{"formula": "IrSnSe", "sg": "No. 14", "xc": "PET-MAD-S 1.6 (machine-learned potential)", "remark": "without LO-TO splitting", "top optical phonon [cm-1]": 251}